Computed values

| Crystal | Case | Method | Remark | Electric field in the film perpendicular to the interfaces (positive in the polarisation direction) [MV/cm] |
|---|---|---|---|---|
| a shorted capacitor of polar (Pca21) Hf0.5Zr0.5O2 (001) between Mo(110) electrodes | 8 cation planes thick, ordered alloy, bcc Mo strained to fit the film, abrupt single-domain model, polarization counted from cubic fluorite, with Ti in place of the metal of the electrode's first plane at its top interface, polarized away from the top interface | PBEsol on r2SCAN+rVV10 geometries | not checked against measurements | 2.9 |
| TiN/o-Hf0.5Zr0.5O2/TiN stack in short circuit ((001)-oriented Pca2_1 film, Ti-terminated (111) electrodes) | 8 cation planes thick, ordered alloy, rock-salt TiN strained to fit the film, abrupt single-domain model, polarization counted from cubic fluorite, with V in place of all the outermost cations and 1/2 O added for each outermost cation at its top interface, polarized toward the top interface | RPBE on r2SCAN+rVV10 geometries | not checked against measurements; sensitive to spin | 4.7 |
| short-circuited metal-ferroelectric-metal capacitor with (001)-oriented Pca21 Hf0.5Zr0.5O2 and RuAl(110) electrodes | 8 cation planes thick, ordered alloy, CsCl-type RuAl strained to fit the film, abrupt single-domain model, polarization counted from cubic fluorite, with 1/2 O removed for each outermost cation at its top interface, polarized toward the top interface | LDA on r2SCAN+rVV10 geometries | not checked against measurements | -0.2 |